Computed values

Formula; Space group; System; Theory; Result
B2 AlPd(110) slab; Pm-3m; 6.5 Å slab; optB88-vdW; density of states within about 0.2 eV of the Fermi energy 0.401 states/eV per atom
CdGeI4; Pm; sheet, 3 layers; HSE06@PBE; calculated electronic band gap 2.59 eV